Simulation summary

## NaLaRuH6 (F-43m), neutral H interstitial, 72-atom cell
SOGGA results
calculated largest energy gap near the Fermi level: 2.062 eV
calculated energy gap between occupied and unoccupied states: 0.000 eV

## Ga7Te10 (R32), Pb substituting for Te (site 1 of 5), 1 in 20
GW (G0W0 from PBE) results
calculated largest energy gap near the Fermi level: 0.824 eV

## Hf₃ZrO₈ (C2/m), neutral hafnium vacancy (site 2 of 2), 36-atom supercell
DFT-r2SCAN results
calculated largest energy gap near the Fermi level: 3.289 eV
calculated energy gap between occupied and unoccupied states: 0.696 eV

## Al2In13Ga9Se24 (P31m), middle pair
r²SCAN+D4 results
calculated largest energy gap near the Fermi level: 0.975 eV
calculated energy gap between occupied and unoccupied states: 0.975 eV

## Zn4S2SeTe (Pm), Al substituting for Zn (next to 3 S and 1 Se), under -2.4% of biaxial strain in the (001) plane ({10-10} on the underlying hexagonal axes), 6.25% Al
DFT-PBEsol results
calculated largest energy gap near the Fermi level: 0.411 eV
calculated energy gap between occupied and unoccupied states: 0.000 eV

## KH₂CoPO₅ (Pmn2₁), neutral phosphorus antisite on the cobalt site, 40-atom supercell
r²SCANh results
remark: doubtful
calculated largest energy gap near the Fermi level: 1.246 eV

## Pb₄SSe₂Te (P2/m), antimony on the tellurium site, substituted fraction x = 1/4
DFT-HSE06 results
calculated largest energy gap near the Fermi level: 0.322 eV
calculated energy gap between occupied and unoccupied states: 0.000 eV

## Cs₂Rb₂OBr₂ (I4/mmm), chlorine on the oxygen site, substituted fraction x = 1/5
DFT-r2SCAN results
calculated largest energy gap near the Fermi level: 1.314 eV
calculated energy gap between occupied and unoccupied states: 0.000 eV